Calculated properties

DFT (LDA) predicts that Ru3Te2 (R32) has a ΔE_f of 0.54 eV/atom.

PET-OMAD-S (machine-learned potential) gives KRhSe2 (R-3m) (remark: without LO-TO splitting) a highest optical phonon frequency at Γ of 229 cm⁻¹.

DFT-r2SCAN gives Al2Co3Ta (P4/mmm, No. 123) a lowest q = 0 optical phonon frequency ν_opt (minus sign if imaginary) of 118.2 cm⁻¹.

rVV10 gives SnTaZrS6 (Cm, No. 8) an atomic volume of 22.6 Å3/atom.

DFT-r2SCAN predicts that Li3Mg4Ge (R-3m, No. 166) has a ΔE_f of -0.11 eV/atom.

DFT-r2SCAN gives Zn7S3SeTe3 (R3m, No. 160) a ρ of 6.138 g/cm³, a mean distance to the closest neighbouring atom of 2.644 angstrom, a unit cell dimension a of 3.787 angstrom, a c lattice constant of 66.39 angstrom and a mean distance d_avg of the 6 nearest atoms from the Zn site of 2.703 angstrom.

DFT (LDA) predicts that Mg4SnTe4Se (Cm) (remark: doubtful: it includes the strain energy of another functional's geometry) has a ΔE_f of -0.70 eV/atom.

DFT-PBEsol predicts that CuPt2Si (Fmmm, No. 69) has an atomic volume of 13.5 Å3/atom.

DFT-HSE06 gives AgAlO2 (Pna21) a calculated smallest valence-to-conduction band gap at the same k-point of 2.652 eV and a median ħω of optical transitions of 10.03 eV.

PBEsol+D3 gives La2MgCaO5 (Immm, No. 71) an atomic volume of 14.4 Å3/atom.

PBE0 predicts that AgMgCl3 (P2_1/m, No. 11) (remark: doubtful: it includes the strain energy of another functional's geometry) has a ΔE (vs. R-3 phase) of 7.33 meV atom⁻¹.

DFT-PBEsol predicts that Mn4CuTe8 (F-43m) has a lowest q = 0 optical phonon frequency ν_opt (minus sign if imaginary) of 66.39 cm⁻¹.

DFT-r2SCAN predicts that InAu3Mg4 (R-3m, No. 166) has a ΔE_f of -0.49 eV/atom.

DFT (LDA) predicts that hydrogen chloride (Fm-3m, No. 225) (under 1.5 GPa) has a reflectivity R(λ = 589 nm) of 36.80 %, a real refractive index (589 nm) of 3.784, an extinction coefficient at 589 nm of 1.031, a real refractive index (193 nm) of 0.449 and an extinction coefficient at 193 nm of 1.603.

rSCAN predicts that TaNbVO6 (P4_2nm, No. 102) (AFM, alternating (001) planes) (remark: doubtful: the gap is so narrow that the bands may be crossed or inverted) has a calculated energy band gap of 0.11 eV.

DFT-PBEsol predicts that Hf2Ta2C3 (C2/m) has a near-Fermi-level density of states (DOS, window half-width ≈ 0.2 eV) of 0.281 states/eV per atom.